First-principles data

1. AlHMe2 adsorbed on α-cristobalite SiO2(101) with 2.4 OSiMe3 and 2.4 OH per nm², coverage 0.61 per nm², intact: r2SCAN+rVV10 (remark: distant slab atoms move, so it may depend on the cell's size; one of several forms of this termination) shortest bond length between an Al atom of the adsorbate and an O atom of the surface 1.99 Å, largest adsorption-induced change in Al-C bond length 0.033 Å, largest adsorption-induced change in Al-H bond length 0.019 Å